Compound	Space group	Case	Theory	Remark	Result
shorted parallel-plate capacitor made of (0001)-oriented WZ ZnO and (111)-oriented, carbon-terminated TaC electrodes	-	8 cation planes thick, rock-salt TaC strained to fit the film, abrupt single-domain model, at the interface that the polarization points away from	r2SCAN+rVV10	not checked against measurements	areal density of contacts between oxygen in the film and carbon in the electrode 11.1 per nm²; shortest distance from a film oxygen atom to an electrode carbon atom 1.50 Å; average O(film)–C(electrode) bond length 1.50 Å
a-Ga<sub>2</sub>O<sub>3</sub>	-	O atom (bonded to 3 Ga at 1.86 to 1.98 Å), quenched sample no. 5, free of defects	HSE06 on r2SCAN geometries	such values missed their lab check; a learned potential made the glass	¹⁷O NMR quadrupolar coupling parameter C_Q 5.51 MHz
hexagonal wurtzite GaN with 2.08% anion-site P doping	-	unstressed, Ga<sub>48</sub>PN<sub>47</sub> simulation cell, polarization switching of 48 f.u. along the lowest unconstrained path identified	HSE06 on r2SCAN+rVV10 geometries	not checked against measurements	switching barrier E<sub>b</sub> 106.5 meV per formula unit
freestanding (010)-oriented ZrO<sub>2</sub> thin film 6 cation layers thick, cut from the ferroelectric orthorhombic Pca2_1 phase	-	polar axis ∥ c, uncapped, 2×1 cell, Zr-site Gd doping in the surface cation plane, 2 Gd and 1 O vacancy per 54 Å²	PBEsol on r2SCAN+rVV10 geometries	the same calculation in r2SCAN+rVV10 missed its lab check; the doped film is only metastable with the dopants in the middle; includes a rearrangement of a face with the dopants in the middle	seg. energy w.r.t. mid-slab (favorable if negative) 0.186 eV per Gd
C	No. 227	Re<sub>C</sub> defect, charge 0, spin 1/2, about D2d symmetry, nucleus: C with 4 C at 1.52 to 1.55 Å, 3.93 Å from the atom with the most spin, mean of 4 alike	r2SCAN on HSE06 geometries	-	spin density integrated over the atom's Voronoi cell 0.005 electrons
hexagonal GeO<sub>2</sub>	-	Ti<sub>Ge</sub> defect, charge +1, spin 1/2, about C1 symmetry, nucleus: O with 1 Ge at 1.76 Å and 1 Ti at 1.77 Å, 2.89 Å from the atom with the most spin	DFT-HSE06	a lower, rearranged state exists	spin-up minus spin-down p occupation in the atom's PAW sphere 0.059 electrons
amorphous Ga-Zn oxide (Ga:Zn = 5:1)	-	O atom (bonded to 2 Ga and 1 Zn at 1.84 to 1.94 Å), defect-free, quenched sample 5	HSE06 on r2SCAN geometries	such values missed their lab check; a learned potential made the glass	¹⁷O NMR quadrupolar coupling parameter C_Q 5.79 MHz
Sc in place of one Mo atom 4.6 Å below the Si-terminated hexagonal MoSi2(10-11) surface	-	-	r2SCAN+rVV10 on rescaled rev-vdW-DF2 geometries	the same calculation in rev-vdW-DF2 missed its lab check on pure metals	substitution energy of Sc for Mo relative to bulk Sc and bulk Mo 0.67 eV
Mo<sub>2</sub>C	No. 60	Sn<sub>i</sub> defect	DFT-r2SCAN	not checked against measurements	solution energy of Sn relative to bulk Sn 7.47 eV
hexagonal La<sub>2</sub>O<sub>3</sub>	No. 164	Y<sub>La</sub>–Zr<sub>La</sub> complex, charge 0, spin 1/2, about Cs symmetry, nucleus: O with 1 Zr at 2.06 Å and 3 La at 2.45 to 2.94 Å, 2.06 Å from the atom with the most spin	PBEsol on HSE06 geometries	this charge is never the stable one	isotropic hyperfine parameter a for ¹⁷O -10.6 MHz; electron–nuclear dipolar coupling constant T for ¹⁷O (A∥ = A<sub>iso</sub> + 2T) -1.18 MHz; oxygen-17 quadrupole coupling constant (QCC) 0.84 MHz; spin density integrated over the atom's Voronoi cell 0.014 electrons
aqueous conversion of [Ce(H2PO2)(H2O)7]²⁺ (dodecahedral, doublet, ligand bound by 1 O) to [Ce(H2PO2)(H2O)6]²⁺ (pentagonal bipyramidal, doublet, ligand bound by 1 O)	-	balanced by liquid water; ligand, in any protonation state: hypophosphite	r2SCAN-D4/SMD//B3LYP-D4 with no outer waters	not checked against measurements; Ce's f orbital was held fixed, which can move it by several kJ/mol	standard Gibbs free energy change at 25 °C 12.9 kJ/mol
monoclinic HfO<sub>2</sub>	No. 14	Br<sub>O</sub> defect, charge +2, spin 1/2, on the O site with 3 Hf at a mean 2.08 Å, about C1 symmetry, nucleus: O with 3 Hf at 2.09 to 2.16 Å, 4.42 Å from the atom with the most spin	PBEsol on HSE06 geometries	this charge is never the stable one	isotropic hyperfine parameter a for ¹⁷O -3.98 MHz; electron–nuclear dipolar coupling constant T for ¹⁷O (A∥ = A<sub>iso</sub> + 2T) -7.42 MHz; oxygen-17 quadrupole coupling constant (QCC) -1.17 MHz; spin density integrated over the atom's Voronoi cell 0.048 electrons
ZrSe<sub>2</sub>-supported ZrSSe layer (S-Zr-Se bottom to top) in AbC AbC registry	-	registry given bottom first, anions in caps, strained to a shared lattice constant a	optB86b-vdW	not checked against measurements; sensitive to the choice of valence shells	vdW gap d<sub>vdW</sub> (atomic plane to atomic plane) 2.952 Å
amorphous ternary oxide containing gallium and zinc in a mole ratio of 2 to 1	-	O atom (bonded to 2 Ga and 1 Zn at 1.83 to 2.14 Å), quenched sample no. 6, free of defects	DFT-r2SCAN	such values missed their lab check; a learned potential made the glass; the sign means little, as η is near 1	¹⁷O NMR quadrupolar coupling parameter C_Q 3.60 MHz; asymmetry parameter η of the electric field gradient tensor 0.91
amorphous Ta<sub>2</sub>O<sub>5</sub> with OH (rearranged, 4.7 HCl adsorbed per nm²)	-	1.27 nm² supercell	r2SCAN+rVV10	a rebuilt layer, which a real surface needn't reach; one patch of a glass that a learned potential made; the starting surface has a lower form	mean Bader charge of added H bonded to 1 O 0.64 e; average H–O bond length of added H bonded to 1 O 0.988 Å
α-cristobalite SiO<sub>2</sub>(101) with single silanols (one OH per surface Si) at 4.9 per nm²	-	reaction O-Fe(iPr-amd)* + H2 → O-FeH* + HiPr-amd (co-reactant's ligand exchange; following O-H* + Fe(iPr-amd)2 → O-Fe(iPr-amd)* + HiPr-amd; the grafted Fe is bonded to one O and one OH of the surface; iPr-amd = N,N'-diisopropylacetamidinato), 1.63 nm² supercell	r2SCAN+rVV10	not checked against measurements	energy of adsorption before reaction, with negative values for bound states -0.08 eV; reaction energy with both reactants and products at infinite separation 1.42 eV; energy of reaction from isolated reactants to adsorbed products, before any product desorbs -0.27 eV; product desorption energy 1.69 eV